Simulation summary

Ga₄AlSb₅ (space group Cm), under biaxial strain of +0.8% in the (112̄0) plane; DFT (LDA); energy relative to the unstrained structure: 1.353 meV/atom; ⟨σ∥⟩ (tension positive): 0.952 GPa
In₃Ga₃PAs₅ (space group R3), ε_[0001] = -1%, uniaxial; vdW-DF2; energy relative to the unstrained structure: 0.852 meV/atom; stress along the uniaxial loading direction (positive for tension): -0.920 GPa
In₈As₇Sb (space group P4̄m2), under biaxial strain of +1.2% in the (001) plane; r²SCAN+D3(BJ)-ATM; energy relative to the unstrained structure: 1.768 meV/atom; ⟨σ∥⟩ (tension positive): 0.811 GPa
Hf₅N₄ (space group I4/m), under biaxial strain of -3.6% in the (110) plane; DFT (r2SCAN) (remark: doubtful); energy relative to the unstrained structure: 53.49 meV/atom
Mg₂SiO₄ (dimagnesium silicate) (space group P3̄m1), (0001) biaxial strain, ε∥ = -2.4%, ε⊥ = 0; DFT (PBEsol) (remark: doubtful: two programs disagree under PBEsol); energy relative to the unstrained structure: 11.06 meV/atom
wurtzite indium(III) antimonide, ε_[0001] = -1.2%, uniaxial; DFT (LDA); energy relative to the unstrained structure: 1.528 meV/atom; stress along the uniaxial loading direction (positive for tension): -1.009 GPa
LiNbFeSn (space group F4̄3m), under biaxial strain of +0.5% in the (001) plane; DFT (PBEsol); energy relative to the unstrained structure: 0.513 meV/atom; ⟨σ∥⟩ (tension positive): 1.355 GPa
In₃PAsSb (space group Pm), ε_[100] = -3.6%, uniaxial; DFT (PBEsol); energy relative to the unstrained structure: 7.802 meV/atom; stress along the uniaxial loading direction (positive for tension): -2.281 GPa
Ti₂Sn (space group P6₃/mmc), ε_[112̄0] = -3%, uniaxial; hybrid DFT (HSE06); energy relative to the unstrained structure: 9.926 meV/atom; stress along the uniaxial loading direction (positive for tension): -5.725 GPa
Y₄N₂STe₂ (space group C2/m), ε_[001] = -1.6%, uniaxial; DFT (r2SCAN); energy relative to the unstrained structure: 0.951 meV/atom; stress along the uniaxial loading direction (positive for tension): -0.706 GPa
CuInSn6 (space group R-3), -3.6% uniaxial strain along [1-100], other dimensions held; DFT (PBEsol) (remark: doubtful); energy relative to the unstrained structure: 8.615 meV/atom
Ta₃N₅ (tritantalum pentanitride) (space group Cmcm), under biaxial strain of +1% in the (100) plane; CHGNet 0.3.0 (machine-learned potential); energy relative to the unstrained structure: 1.968 meV/atom; ⟨σ∥⟩ (tension positive): 2.422 GPa
Co₅Cu (space group P2/m), under biaxial strain of +1.5% in the (010) plane; DFT (PBEsol) (remark: doubtful); energy relative to the unstrained structure: 5.931 meV/atom
CsRb₄CuSb₂ (space group R3̄m), sheared by +0.75% between the [0001] and [11̄00] axes; DFT (PBEsol); energy relative to the unstrained structure: 0.013 meV/atom; shearing stress: 0.014 GPa
In3Al2As2Sb3 (space group Cm), +2% biaxial strain in the (001) plane, other dimensions held; PET-OMAD-S (machine-learned potential); energy relative to the unstrained structure: 8.033 meV/atom; ⟨σ∥⟩ (tension positive): 2.083 GPa
Al4PAsSb2 (space group Cm), +1.5% uniaxial strain along [001]; DFT (r2SCAN); energy relative to the unstrained structure: 1.813 meV/atom; stress along the uniaxial loading direction (positive for tension): 1.537 GPa